Simulation summary

1. trigonal Tl3SrMn2Cl9 (P-3m1): r²SCAN+U+rVV10 distance to the next valence band of its spin 0.00 eV